First-principles data

| Compound | Symmetry | System | Functional | Near-Fermi-level density of states (DOS, window half-width ≈ 0.2 eV) [states/eV per atom] |
|---|---|---|---|---|
| Pt$_{2}$CuAl$_{6}$ | P$\bar{3}$m1, trigonal | P = 6 GPa | DFT (LDA) | 0.332 |